Computed values

RPBE on rescaled r2SCAN geometries run on W [Im3̄m, cubic], I–vacancy complex, iodine with 14 W in its first coordination shell (remark: not checked against measurements; the small cell strains the interstitial, raising its energy) finished: binding energy Eb between the vacancy and the I interstitial (zero-point vibrations omitted, positive if binding is favourable) = 12.15 eV, vacancy trap binding energy for the iodine interstitial (attraction positive, r2SCAN ZPVE included) = 12.17 eV